Calculated properties

Compound; Symmetry; System; Method; Remark; Result
ordered AlP0.5As0.5; P3m1, no. 156; neutral As antisite on the P site (As(P)), +1.2% biaxial strain in the (0001) plane, 36-atom supercell; DFT (PBE); -; "average outward displacement of the defect's nearest neighbors 0.065 Å; maximum atomic displacement in the host lattice 0.073 Å"
Y6Fe3Cu; P-3; -; MACE-MPA-0 (machine-learned potential); -; ΔE_f 0.09 eV/atom
Al2 Ga4 In1 N8 Y1; Pm, no. 6; -; PET-MAD-S 1.6+D3(BJ) (machine-learned potential); -; bulk modulus 174 GPa
Ga4N3Cl3; Cm; -; MACE-MPA-0+D3(BJ) (machine-learned potential); -; atomic volume 19.5 Å3/atom
Cd3 S3 Te1 Zn1; R3m, no. 160; -; Stillinger-Weber (force field); -; bulk modulus 62 GPa
Co1 Cu1 Pt1; P3m1, no. 156; -; EAM (force field); -; softest optical mode frequency at q = 0 (negative if unstable) 75.39 1/cm
MgZn3O4; Cm; (010) surface, 4.9 Å film; PBE+D3; -; ionization potential 5.79 eV
Ge1 Zr1 (10-10) surface; P6_3/mmc, no. 194; 9.9-Å-thick slab; MACE-MPA-0 (machine-learned potential); -; surface energy γ 1.13 J/m^2
AgF2; P21/c; -; PBE+D3(BJ); -; mean interlayer distance 3.027 Å
2H-WTe2; P6_3/mmc, no. 194; substitutional S impurity at the Te site (S(Te)), 1/16 substitution; DFT-LDA; doubtful: it includes the strain energy of another functional's geometry; ΔE_sub -1.40 eV
Bi3 Sb1 Te6; Pm, no. 6; 2D slab, number of layers: 1; PBE+D3(BJ); -; "mean NN distance 3.056 Å; thickness d from the bottommost to the topmost atom 7.562 Å; length of lattice vector a 4.317 Å; unit-cell parameter b 7.493 Å"
Pt3 Se4 Te2 (010) surface; C2/m, no. 12; 7.7-Å-thick slab; DFT (PBE); -; calculated VBM–CBM gap 0.00 eV